Calculated properties

formula  space group  case  functional  heat of formation [eV per atom]
orthorhombic InRhY  Pnma  -  r2SCAN  -0.84
Sc2ZrCl4  Cm  -  r2SCAN  -1.85
FeBe3  I4/mmm  -  r2SCAN  -0.15
triclinic V4KO5  P1  -  r²SCAN+U  -2.14
rhombohedral PbKCl5  R32  -  r²SCAN+rVV10  -1.30
K2Co(CO3)2  P-1  -  r²SCAN+rVV10  -1.71
tetragonal AgNa2Cl3  I4/mmm  -  r2SCAN  -1.61
SrBe2As2  P-3m1  no spin  r2SCAN  -0.72
Ti3W5Cu6  P4/mmm  -  PBE  -0.03
ThMnNi4  Pmma  -  r2SCAN  -0.36
rhombohedral BeMoB2  R-3m  -  PBE  -0.05
HfTi4Te10  P-3m1  -  r²SCAN+D4  -0.86